Calculations on LiMnNpS4 in C2/c with r²SCAN yield an electron DOS mass m$_{de}$ of 1.1 m_0, a conduction band effective density of states N$_c$ at room temperature of 2.9e+19 cm⁻³, a separation between the lowest conduction band and the next one of the same spin of 0.07 eV, an energy separation to the opposite-spin conduction band minimum of 0.98 eV, an effective mass (holes) of 1.4 m_0 and a hole density-of-states effective mass of 1.9 m_0.

With r²SCAN, we obtain for UCrP in P2$_1$/m a density of states at the Fermi energy of 0.68 per eV per atom.

Calculations on MgPd$_9$Te$_2$ in P4/mmm with r²SCAN yield a ħω_p (intraband, unscreened) of 2.88 eV, a smallest eigenvalue of the unscreened plasma frequency tensor of 1.66 eV, a −ε′/ε″ (633 nm) of 0.23, an opaque-surface solar absorptance α$_{sol}$ of 38 %, a visible light transmittance of a 10 nm film of 18 % and a width of the hyperbolic region of 0.00 eV.

Calculations on Zr$_5$Ta in Cm with r²SCAN yield a density of states at the Fermi energy of 0.97 per eV per atom.

With r2SCAN + SOC, we obtain for Cs$_3$TlMg$_2$Br$_8$ in P$\bar{3}$m1 a spin-orbit-induced spin splitting in the valence band of 0.00 meV, a linear spin-splitting coefficient for holes of 0.00 eV Å, a spin-orbit-induced spin splitting in the conduction band of 0.00 meV and a conduction-band spin-splitting constant α of 0.00 eV Å.

Calculations on Ca$_2$Pt$_2$Ag in C2/c with r²SCAN yield an imaginary dielectric function ε$_2$ (interband only) at 3 eV of 9.9 and an imaginary dielectric function ε$_2$ (interband only) at 5 eV of 6.7.

Calculations on RbAuBr$_4$ in P2$_1$/c with r2SCAN+rVV10 yield a bulk modulus of 14 GPa.

Calculations on Ti6CN in C2/m with r²SCAN yield an enthalpy of formation of -0.77 eV per atom.